WTiO4 in Cmmm by PBE => near-Fermi-level density of states (DOS, window half-width ≈ 0.2 eV) 0.599 states/eV per atom, polycrystalline shear modulus in the Voigt-Reuss-Hill approximation 106.0 GPa, VRH-averaged elastic modulus E 276.8 GPa
trigonal AlB3N2P2 in No. 156 by PBE => near-Fermi-level density of states (DOS, window half-width ≈ 0.2 eV) 0.163 states/eV per atom
trigonal Pt3SSe5 in No. 156, -1.5% biaxial strain in the (0001) plane by LDA+SOC => near-Fermi-level density of states (DOS, window half-width ≈ 0.2 eV) 0.234 states/eV per atom
orthorhombic PdNiSi2 in No. 31, +3% uniaxial strain along [001], other dimensions held by r2SCAN => near-Fermi-level density of states (DOS, window half-width ≈ 0.2 eV) 0.254 states/eV per atom